| crystal | space group | method | remark | result |
|---|---|---|---|---|
| CuAl3Se5 | P1 | r²SCAN | signs depend on the cell's orientation | piezoelectric matrix element e21 (stress-charge form) 0.04 C m⁻²; piezoelectric matrix element e22 (stress-charge form) 0.00 C m⁻²; piezoelectric matrix element e23 (stress-charge form) 0.04 C m⁻²; piezoelectric matrix element e24 (stress-charge form) -0.03 C m⁻²; piezoelectric matrix element e25 (stress-charge form) -0.08 C m⁻²; piezoelectric matrix element e26 (stress-charge form) 0.02 C m⁻² |
| Zr2Pd2AlBi | I-42d | r²SCAN | signs depend on the cell's orientation | piezoelectric matrix element e14 (stress-charge form) -0.17 C m⁻²; piezoelectric matrix element e36 (stress-charge form) -0.09 C m⁻² |